Tl2AcPuO6 (C2/m) by r2SCAN+U -> Pu–O nearest-neighbor distance 1.99 Å, Ac–O nearest-neighbor distance 2.48 Å, Tl–O nearest-neighbor distance 2.88 Å
Ca3GaSb3 (Cmce) by r2SCAN+rVV10 -> Ga–Sb nearest-neighbor distance 2.65 Å, Ca–Ga nearest-neighbor distance 3.07 Å, Ca–Sb nearest-neighbor distance 3.16 Å
Fr2K5O2Cl3 (I4/mmm) by r2SCAN+rVV10 -> K–O nearest-neighbor distance 2.57 Å, Fr–O nearest-neighbor distance 2.74 Å, K–Cl nearest-neighbor distance 3.30 Å
CsBiSn2Br8 (P-1) by r2SCAN+rVV10 -> Sn–Br nearest-neighbor distance 2.68 Å, Bi–Br nearest-neighbor distance 2.85 Å, Cs–Br nearest-neighbor distance 3.51 Å